{"compound": "ordered AlSb0.125As0.875", "space_group": "F-43m", "system": "point defect Mg_i, alloy with an ordered atomic arrangement", "method": "r2SCAN with HSE06 band edges", "remark": "a lower state may be missing; the guest may have taken a host atom's site; a further charge may be stable", "lowest stable charge [e]": 0.00}
{"compound": "zircon (ZrSiO4)", "system": "point defect Ru_i", "method": "hybrid DFT (HSE06)", "remark": "a lower state may be missing; this method missed its lab check", "lowest stable charge [e]": -2}